Calculated properties

compound; space group; theory; remark; magnetic moment per atom [μB/atom]
UPd₂Al₃; No. 191; LDA+SOC; not the ground state; 0.23